the hcp Al (0001) surface (d_slab = 7.0 Å) was studied in PBE (remark: doubtful), where its density of states within about 0.2 eV of the Fermi energy equals 0.306 states/eV per atom. the B19 WIr (001) surface (d_slab = 4.9 Å) was studied in PBE, where its density of states within about 0.2 eV of the Fermi energy equals 0.960 states/eV per atom. A slab model of the (100) surface of Pt2GeSi (film thickness ca. 8 Å, Miller indices {110} in the underlying tetragonal lattice, Ta substitution at the outermost Ge positions) was studied in PBEsol, where its density of states within about 0.2 eV of the Fermi energy equals 0.444 states/eV per atom. Within PBEsol, a slab model of the (10-10) surface of Ca-Ga compound CaGa2 (t ≈ 8 Å, outermost Ga atoms replaced with Al) (remark: doubtful) is found to have a density of states within about 0.2 eV of the Fermi energy of 0.697 states/eV per atom. Ni2HgSi (space group P4/mmm) was studied in PBE, where its density of states within about 0.2 eV of the Fermi energy equals 0.355 states/eV per atom. Ni3Sn (space group P63/mmc) was studied in PBE (remark: doubtful), where its density of states within about 0.2 eV of the Fermi energy equals 0.631 states/eV per atom. Within r²SCAN, bcc K is found to have a density of states within about 0.2 eV of the Fermi energy of 0.674 states/eV per atom and an average v_F of 9.057 10⁵ m/s. The (101) face of Rh-Pb compound RhPb2 (space group I4/mcm) (d_slab = 6.6 Å) was studied in optB88-vdW, where its density of states within about 0.2 eV of the Fermi energy equals 0.569 states/eV per atom. the L10 PdNi (110) surface (d_slab = 11.3 Å) was studied in RPBE, where its density of states within about 0.2 eV of the Fermi energy equals 1.646 states/eV per atom, its electron spin polarization in an energy window around E_F equals -80.44 % and its maximum local spin moment equals 0.942 Bohr magnetons. Within r²SCAN, lanthanum iridium silicide (LaIrSi3) (space group I4mm) is found to have a density of states within about 0.2 eV of the Fermi energy of 0.300 states/eV per atom. Within r²SCAN, a slab model of the (11-20) surface of CoNiGeSi3 (t ≈ 8 Å, outermost Co atoms replaced with Ir) is found to have a density of states within about 0.2 eV of the Fermi energy of 0.345 states/eV per atom. The (010) face of Hf-Nb compound Hf2Nb3 (space group Fmmm) (d_slab = 9.8 Å) was studied in PBE, where its density of states within about 0.2 eV of the Fermi energy equals 1.482 states/eV per atom. Within PBE+D3(BJ), a sheet of NbSnS4 (space group P2/m) (1 layer) is found to have a density of states within about 0.2 eV of the Fermi energy of 0.461 states/eV per atom. Within PBEsol, the (0001) surface of rhombohedral Bi (space group R-3m) (15.5 Å film) is found to have a density of states within about 0.2 eV of the Fermi energy of 0.137 states/eV per atom. Within LDA, the (100) face of titanium selenide (TiSe) (space group Pnma) (d_slab = 12.8 Å) (remark: doubtful: the cells may differ in a second way, such as a distortion that only some of them made, so their differences needn't come from the stated change) is found to have a density of states within about 0.2 eV of the Fermi energy of 0.960 states/eV per atom. Within r²SCAN, the (001) face of molybdenum silicide (MoSi) (space group P2_13) (d_slab = 7.3 Å) is found to have a density of states within about 0.2 eV of the Fermi energy of 0.678 states/eV per atom.